DFT results

crystal; symmetry; system; method; energy relative to the unstrained cell [meV/atom]; uniaxial stress, positive in tension [GPa]
Sn6S2PoTe3; C2/m; +2.25% strain applied along the [010] axis; SOGGA; 1.584; 0.798